Simulation summary

At the PET-OMAD-S (machine-learned potential) level, Sn$_3$SeTe$_2$ (P$\bar{3}$m1, #164) ((0001) in-plane biaxial strain of -1.2%) shows a frequency of the lowest Γ-point optical mode (negative values denote imaginary frequencies) of 29.72 cm-1. According to PBEsol, ordered Mg$_{0.5}$Hg$_{0.5}$Se$_{0.5}$Te$_{0.5}$ (R3m, #160) (uniaxially strained by -4.5% along [1$\bar{1}$00]) has a frequency of the lowest Γ-point optical mode (negative values denote imaginary frequencies) of 27.22 cm-1.